TPSS predicts that CaTiZnGa (space group F-43m) (on the lattice of CaScZnGa) has a density of states within about 0.2 eV of the Fermi level of 0.810 states/eV per atom, a mean Fermi velocity of 2.378 10⁵ m/s, a spin polarisation near the Fermi level of 50.33 % and a largest spin moment on one atom of 0.903 μB.

DFT-HSE06 gives cubic MgLaCuGa (space group F-43m) a density of states within about 0.2 eV of the Fermi level of 0.389 states/eV per atom, a mean Fermi velocity of 6.820 10⁵ m/s, a shear modulus (Hill average) of 27.21 GPa, a Young's modulus (Hill average) of 70.79 GPa, an elastic constant C11 of 93.42 GPa and an elastic constant C12 of 42.04 GPa.

MS-B86bl gives tetragonal Ti2VSn (space group P4/mmm) a density of states within about 0.2 eV of the Fermi level of 0.761 states/eV per atom and a mean Fermi velocity of 3.146 10⁵ m/s.

DFT-r2SCAN gives tetragonal SrCuGa (space group P4/nmm) a density of states within about 0.2 eV of the Fermi level of 0.687 states/eV per atom, a Drude plasma energy (mean over directions) of 4.292 eV, a Drude plasma energy (in the basal plane) of 4.980 eV, a Drude plasma energy (along c) of 2.378 eV, a resistivity times mean free path, ρλ (mean over directions) of 13.96 10⁻¹⁶ Ω m² and a resistivity times mean free path, ρλ (in the basal plane) of 10.39 10⁻¹⁶ Ω m².

AM05 predicts that WNi3Zn2 (space group P4/mmm) has a density of states within about 0.2 eV of the Fermi level of 0.527 states/eV per atom.

r2SCAN+D3(BJ) predicts that rhombohedral CdGeN2 (space group R3m) (keeping the ZnGeN2 lattice) has a density of states within about 0.2 eV of the Fermi level of 0.073 states/eV per atom.

DFT-r2SCAN predicts that monoclinic CoAl7 (space group P2/m) (keeping the AgAl7 lattice) has a density of states within about 0.2 eV of the Fermi level of 0.486 states/eV per atom.

DFT-PBEsol predicts that Y2IrSi (space group Amm2) (-2% uniaxial strain along [001]) has a density of states within about 0.2 eV of the Fermi level of 0.677 states/eV per atom, a mean Fermi velocity of 3.254 10⁵ m/s, an energy relative to the unstrained cell of 2.063 meV/atom and a uniaxial stress, positive in tension of -1.525 GPa.